DFT results

According to r2SCAN with HSE06 band edges, Rh_Mg in cubic ordered Mg₀.₂₅Zn₀.₇₅Se in P4̄3m (ordered alloy, under the most favorable growth conditions for the defect, Δμ_Rh = -0.02 eV and Δμ_Mg = -2.1 eV relative to the elemental phases) (remark: the defect may not keep this charge in a larger cell; an unsure finite-size correction; not checked against measurements) has a defect formation energy of the +3 charge state for EF at the valence band edge of 0.71 eV.

At the r2SCAN+rVV10 level, the band of the bend of CH bonded to two C and Co (mixed with the C-C stretch of CH bonded to two C and Co; the 4th highest in wavenumber of 6 such; 2 modes per cell) at the reacting site after the step CoCp(CO)2 → Co(C5H5)(CO)* + CO* on pristine Ru(0001) slab (slab model with a cell area of 1.0 nm²) (remark: the product may have lower forms) shows a contribution of the assigned motion to the band of 55 %.

According to PBEsol (partly with r2SCAN force constants) + T-matrix and Boltzmann transport, Se_O in monoclinic hafnium(IV) oxide in P2₁/c (threefold O site, neutral, Se relaxed off-site, 1×10²⁰ cm⁻³, a < b < c) (remark: the same calculation in r2SCAN missed its lab check; the host's anharmonic force constants fit less well than usual) has a lattice thermal conductivity κ_lat in the [100] direction at room temperature of 10.5 W m⁻¹ K⁻¹, a b-axis lattice thermal conductivity κ_lat at room temperature of 11.9 W m⁻¹ K⁻¹ and a κ_lat normal to the ab plane at room temperature of 9.15 W m⁻¹ K⁻¹.

According to HSE06 hybrid DFT, interstitial Co in zinc-blende InAs in F-43m (remark: a lower state may be missing; a charge may not be stable; unreliable, as a larger cell changes the relaxation energy greatly; this method missed its lab check on levels) has a reorganization energy for electron capture by the q = +2 defect of 0.16 eV and an average phonon energy for electron capture in charge state +2 of 21 meV.